Simulation summary

beta-lead(II) tellurite, vanadium dopant on a Te site, in the growth that favours it most; r²SCAN with HSE06 band edges (remark: further charges may be stable); formation energy with Fermi level at valence band top (charge +1) -1.47 eV; formation energy with Fermi level at valence band top (charge -1) 5.38 eV
Heusler LiAg2In, holes; HSE06 + SOC; Seebeck coefficient at 300 K (doping 1e+18 per cm³) 0 μV/K; Seebeck coefficient at 300 K (doping 1e+19 per cm³) 0 μV/K; Seebeck coefficient at 300 K (doping 1e+20 per cm³) 0 μV/K; Seebeck coefficient at 300 K (doping 1e+21 per cm³) 0 μV/K